Simulation summary

crystal & space group & functional & result \\
\hline
Cu2ZnGeTe3S & Cm & r2SCAN meta-GGA & formation energy -0.28 eV/atom \\
Ga2TeS & P3m1 & r2SCAN with independent particles and HSE06's gap & spread of the onset of absorption between polarisations 0.00 eV; electronic permittivity by independent particles 7.13; limiting solar efficiency of a film 500 nm thick 6.6 %; absorption coefficient at 589 nm 0.00 per μm \\